Simulation summary

## NaZn₃(H₂AsO₄)(AsO₄)₂ (No. 15)
r2SCAN results
density: 4.58 g/cm³
measured: density 4.49 g/cm³ (o'danielite, calculated from X-ray cell)

## cubic GdAlO₃
r2SCAN results
Neel temperature: 3.5 K
mean field temperature: 4.8 K
Curie Weiss temperature: -6.1 K
magnon bandwidth: 0.36 meV
fastest magnon speed: 0.13 km/s
measured: GdAlO3 (Pnma): Néel temperature 3.89 K (magnetic susceptibility); GdAlO3 (orthorhombic perovskite, Pnma): Curie-Weiss temperature -4.6 K

## Ba₅AuAs (No. 11)
r2SCAN+rVV10 results
elastic constant (C46): -1.6 GPa

## antiperovskite Fe₃CuN
r2SCAN results
magnetic moment: 1.6 μB per atom

## Sc₂Ru₃Sn (No. 65)
r2SCAN results
states at the Fermi level per eV per atom of its element (Sc 3d): 0.25
states at the Fermi level per eV per atom of its element (Ru 4d): 0.70
states at the Fermi level per eV per atom of its element (Sn 5s): 0.026
states at the Fermi level per eV per atom of its element (Sn 5p): 0.30

## Sr4As3 (Pbam)
r2SCAN+rVV10 results
nearest neighbours (As–As): 2.52 Å
nearest neighbours (Sr–As): 3.00 Å

## Ba4NiRh2Zn (P-6m2)
r2SCAN+rVV10 results
resistivity times mean free path along worst axis: 688 ×10⁻¹⁶ Ω m²

## SrEuTl₂ (No. 123)
r2SCAN results
electrons per atom (filled shells, Tl 6p): 2.3
band centre from the Fermi level (filled shells, Tl 6p): -1.32 eV